First-principles data

According to r2SCAN+rVV10, Nb4SiTe4 (Pbam) has an average on-site force constant of Nb of 235 N/m, an average on-site force constant of Si of 279 N/m and an average on-site force constant of Te of 108 N/m.